DFT results

An O atom (bonded to 1 In and 2 Ga; 3.39 Å from the defect) at an O vacancy (charge +2; the missing O was bonded to 3 In and 1 Ga; nearest metals In at 2.0 Å, In at 2.2 Å, Ga at 2.4 Å, In at 2.8 Å and Zn at 3.6 Å) in InGaZnO4 (amorphous, low density, 4.75 g/cm³) was studied in DFT-r2SCAN (remark: such values missed their lab check; a learned potential made the glass; includes a lasting rearrangement of the glass), where its electric quadrupole coupling constant C_Q of the O-17 nucleus equals 5.09 MHz and its quadrupolar asymmetry parameter ηQ equals 0.49.

A Ga atom (bonded to 4 O; 3.99 Å from the defect) at an O vacancy holding two H (charge 0; as two H on metals; the missing O was bonded to 2 Ga and 2 Zn; nearest metals Zn at 1.7 Å, Ga at 2.0 Å, Ga at 2.2 Å, Zn at 2.4 Å and Zn at 3.5 Å) in amorphous Ga-Zn oxide (Ga:Zn = 2:1) was studied in HSE06 on r2SCAN geometries (remark: such values missed their lab check; a learned potential made the glass), where its C_Q (e²qQ/h) of ⁷¹Ga equals -13.3 MHz.

Within optB88-vdW//rev-vdW-DF2, the surface reaction CH2CCHC(CH2)OH_ads → CH2CCHC(CH2)O_ads + H_ads on NiSi(010) terminated by both Ni and Si atoms (axis convention b < a < c) (remark: not checked against measurements) is found to have a reaction energy for separately adsorbed reactants and products of -0.77 eV.

tetragonal (P42/nmc) HfO2 with Ga on 9.38% of the cation sites and V on 9.38% of the cation sites (stress-free, one quasi-random Hf26Ga3V3O64 cell) was studied in r2SCAN+rVV10 (remark: not checked against measurements; the tetragonal cell is distorted, and is tetragonal only on average), where its Hill bulk modulus, BH equals 143 GPa and its Hill average of the shear modulus, μH equals 56 GPa.

isolated Co_ad on Cu(111) with a 1/4 ML Cl adlayer was studied in DFT-PBEsol (remark: the same calculation in r2SCAN+rVV10 missed its lab check on metal adatoms; the added element's arrangement is assumed), where its E_ads (vs. isolated atom, negative = bound) equals -4.397 eV.

An O atom (neighbours Ga at 1.85 Å (which has 4 O), In at 2.09 Å (5 O), In at 2.17 Å (5 O); 2.74 Å from the defect) at an O vacancy with one H 3.4 Å away (charge -1; as H on metal; the missing O was bonded to 2 In, 1 Ga and 1 Zn; the metals nearest to the vacant site are In at 1.5 Å, In at 1.8 Å, In at 2.6 Å, In at 2.8 Å and Ga at 3.4 Å) in a-In–Ga–Zn–O with cation ratio In:Ga:Zn = 2:3:1 was studied in DFT-r2SCAN (remark: such values missed their lab check; a learned potential made the glass; metals trap two of the electrons, and in HSE06 such forms are almost never as stable as charge +1), where its electric quadrupole coupling constant C_Q of the O-17 nucleus equals 5.77 MHz and its quadrupolar asymmetry parameter ηQ equals 0.25.

Within r2SCAN on r2SCAN+rVV10 geometries, reacted SiCl4 (split into Cl3Si (on Si) and Cl (on Si)) on bare Si(111), with adatoms and rest atoms (2×2) (coverage 0.65 per nm²) (remark: the real surface's full reconstruction is left out; other products may be lower) is found to have a change in the vacuum energy level from the adsorbate-free to the adsorbate-covered surface of 0.25 eV.

Within r2SCAN+rVV10, a single Co adatom on the Mo(110) surface whose outermost layer is one-quarter Bi (remark: a lower site may have been missed; the adatom is metastable, as it's lower once it enters or rearranges the surface; functionals disagree on its spin; the added element's arrangement is assumed) is found to have a d_min(adatom–Mo) at the lowest-energy adsorption site of 2.50 Å, a had at the global-minimum site (zero at the clean surface's outermost atom) of 0.86 Å, a q_Bader at the most stable adsorption site of -0.19 e and a size of the adatom's Hirshfeld spin moment at its lowest-energy binding site of 1.93 Bohr magnetons.

Within DFT-r2SCAN, Pt on Zn's site in MgZnO2 (Pmc21) (an ordered alloy) (remark: the spin is unsure) is found to have a number of unpaired electrons in the +2 charge state of 2, a number of unpaired electrons in the +1 charge state of 1, a number of unpaired electrons in the 0 charge state of 2, a number of unpaired electrons in the -1 charge state of 1, a number of unpaired electrons in the -2 charge state of 0.0 and a local magnetic moment on the Pt atom in charge state +2, within its PAW sphere of 1.01 Bohr magnetons.

Within r2SCAN on HSE06 geometries, the V_O–Ta_Zr pair in monoclinic zirconia (#14) (charge 0, spin 1/2, on the O site with 4 Zr at a mean 2.21 Å, about C1 symmetry, nucleus: O with 4 Zr at 2.11 to 2.34 Å, 3.89 Å from the atom with the most spin) (remark: in a test radical the isotropic part was over 25% off the all-electron value) is found to have an isotropic part of the ¹⁷O hyperfine tensor of -4.11 MHz and a ¹⁷O dipolar hyperfine coupling T (A∥ = a_iso + 2T) of -2.28 MHz.

An S atom (in COS; bonded to C) of reacted COS (turned into C2H3OS (with CH3 from the slab, on Si)) on silylated SiO2 (α-cristobalite, (101) face) with 2.4 –OSi(CH₃)₃ and 2.4 residual OH per nm² (0.61 nm⁻² coverage) was studied in r2SCAN ΔSCF on r2SCAN+rVV10 geometries (remark: its lab check passed, but had no case like this; one of several forms of this termination; other products may be lower), where its S 2p3/2 core ionization energy (relative to the vacuum level of the surface with no adsorbate, calibrated using one experimental peak) equals 167.14 eV.

A Ga atom (bonded to 5 O; 3.95 Å from the defect) at an O vacancy holding one H (charge -1; as H on metal; the missing O was bonded to 2 In and 1 Ga; nearest metals Ga at 1.7 Å, In at 1.8 Å, In at 2.2 Å, Ga at 3.1 Å and Ga at 3.4 Å) in a-In–Ga–Zn–O with cation ratio In:Ga:Zn = 3:2:1 was studied in HSE06 on r2SCAN geometries (remark: such values missed their lab check; a learned potential made the glass; it may ionize in a larger cell; metals trap two of the electrons, and in HSE06 such forms are almost never as stable as charge +1), where its C_Q (e²qQ/h) of ⁷¹Ga equals 18.4 MHz.

Within LDA + Kubo-Greenwood on PBEsol geometries, randomly placed Nb atoms on Al sites in Al (Fm-3m) (12.0 per 100 lattice sites, atoms at rest, averaged over directions) is found to have a ρ0 of 79.7 μΩ cm and a residual resistivity per unit defect concentration of 6.6 μΩ cm per % of sites.

the gas-phase oxygen transfer Ru(cymene) + N2O → RuO(cymene) + N2 (cymene: p-cymene) was studied in transition-state theory with Eckart tunneling on r2SCAN-D4//ωB97X-D3(BJ) (ωB97X-V for some structures) (remark: the same calculation in ωB97M-V missed its lab check on rates; needs a change of spin, so may be far slower; overstated, as the saddle lies below the reactants; a far lower saddle may exist), where its common logarithm of the limiting high-pressure second-order rate constant in cm³/(molecule·s) at 100 °C via the triplet pathway equals -9.5, its common logarithm of the limiting high-pressure second-order rate constant in cm³/(molecule·s) at 200 °C via the triplet pathway equals -9.7, its common logarithm of the limiting high-pressure second-order rate constant in cm³/(molecule·s) at 300 °C via the triplet pathway equals -10.3 and its common logarithm of the limiting high-pressure second-order rate constant in cm³/(molecule·s) at 400 °C via the triplet pathway equals -10.9.

Within DD-RSH-CAM, Ru_Li in ferroelectric lithium tantalate (#161) (remark: less sure for a partly filled d or f shell; a charge may not be stable) is found to have a transition level ε(-/0) measured down from the CBM of 0.76 eV.

the reaction Al(CH3)3* → Al(CH3)2* + CH3* on Al-terminated γ-TiAl(110) precovered with 4.4 N(CH3)2 per nm² (slab cell with a surface area of 1.37 nm²) was studied in harmonic transition-state theory on optB88-vdW//rev-vdW-DF2 (remark: the same calculation in rev-vdW-DF2 missed its lab check on clean surfaces' barriers; the layer rearranges into a higher form than its reference, and a lower one may exist; the saddle has no imaginary mode on a rigid slab), where its 300 °C reverse rate constant per site at unit coverages, log10(k/s⁻¹) equals 0.2.

lanthanum-doped ZrO2 in the polar Pca2_1 phase, La on 6.25% of cation sites with compensating V_O on 1.56% of O sites ((111) film, -1% biaxial strain, Zr30La2O63 SQS cell, homogeneous polarization switching via Pbcm with O crossing the cation planes) was studied in DFT (LDA) (remark: the same calculation in r2SCAN+rVV10 missed its lab check; real films switch at far lower fields), where its intrinsic coercive field from the maximum slope of the switching path, forward equals 14.8 MV/cm and its intrinsic switching field from the maximum slope of the energy path, backward equals 14.0 MV/cm.

Within ωB97M-V//ωB97X-D3(BJ), the reactant complex of the gas-phase ligand exchange NiCp(NO) + Al(CH3)3 → Ni(CH3)(NO) + Al(CH3)2Cp (in the singlet electronic state) (remark: not checked against measurements; spin-contaminated) is found to have an enthalpy relative to the separated reactants at 298 K of -22.1 kJ mol⁻¹.

Within r2SCAN on HSE06 geometries, Fe on Ga's site next to Mg on Ga's site in wurtzite GaN (P63mc) (charge -1, spin 5/2, about Cs symmetry, nucleus: Ga with 4 N at 1.91 to 1.96 Å, 3.21 Å from the atom with the most spin, mean of 2 alike) is found to have a CQ(⁶⁹Ga) of -10.7 MHz and a local spin population from Voronoi analysis of 0.010 electrons.

Within DFT-HSE06, zinc substituting for hafnium near the interface of amorphous HfO2 on amorphous InGa3Zn2O8 (d = 1.3 Å from interface 2 into a-HfO2, local coordination 6 × O) (remark: one site in one model; a metastable level; not converged with the cell's size; this method missed its lab check) is found to have an optical (vertical) transition level ε_opt(-1→-2) with respect to the valence band maximum of amorphous InGa3Zn2O8 of 2.61 eV, an ionic relaxation energy in charge state -2 after a vertical transition from charge state -1 of 1.31 eV, an optical (vertical) transition level ε_opt(-2→-1) with respect to the valence band maximum of amorphous InGa3Zn2O8 of 0.32 eV, an ionic relaxation energy in charge state -1 after a vertical transition from charge state -2 of 0.98 eV and a mass-weighted displacement ΔQ between charge states -1 and -2 of 4.2 amu^½ Å.

Within HSE06 on r2SCAN geometries, ZnSe (F-43m) with a substitutional iodine concentration of 1.4×10²¹ cm⁻³ (6.25% of the selenium sublattice) (periodic dopants in charge state q = 0, undoped lattice parameters from r2SCAN, w/o SOC) (remark: this method missed its lab check) is found to have a Burstein–Moss shift ΔEBM (undoped host, rigid bands, same electron concentration) of 1.554 eV, an optical effective mass of the undoped host in the rigid-band approximation at the same electron concentration of 0.396 m0 and an unscreened plasma energy of the undoped host in the rigid-band approximation at the same electron concentration of 2.19 eV.

Vacancy-assisted calcium migration in MoSi2 (molybdenum disilicide) (#139) (at a Si lattice site with a paired Si vacancy, rich limits bounded by the pure elements or by spontaneously forming vacancies, no competing compounds included) was studied in RPBE on r2SCAN geometries (remark: the same calculation in r2SCAN missed its lab check; may not be converged with the cell's size; diffusion in real samples may be far faster), where its Mo-rich activation energy for diffusion via equilibrium vacancies equals 1.79 eV and its Si-rich activation energy for diffusion via equilibrium vacancies equals 2.48 eV.

Within r2SCAN ΔSCF on r2SCAN+rVV10 geometries, a surface C atom (bonded to 3 Si, and to C of the adsorbate; level with the adsorbate-free surface's top heavy atom) beside reacted acetic acid (split into C2H3O2 (on C and Si) and H (on C)) on 4H-SiC slab with a bare (11-20) face (0.93 nm⁻² coverage) (remark: other products may be lower) is found to have a C 1s core ionization energy (relative to the vacuum level of the surface with no adsorbate, calibrated using one experimental peak) of 289.04 eV, a ΔBE(C 1s) vs. the substrate peak of 1.24 eV, an initial-state component of the C 1s binding energy shift with respect to the substrate line of 1.22 eV and a C 1s final-state shift vs. the substrate line of 0.02 eV.

The reaction HF(g) → HF(surface, split or whole) on initially bare tetragonal SrTiO3(001), SrO-ended, after adsorbing 14.9 HF per nm² (1.21 nm² cell) was studied in HSE06//r2SCAN+rVV10 (remark: not checked against measurements; a rebuilt layer, which a real surface needn't reach), where its integral reaction energy at this coverage, averaged from zero coverage equals -1.50 eV and its avg. reaction energy, initial coverage 9.9 nm⁻², final coverage as stated equals -1.33 eV.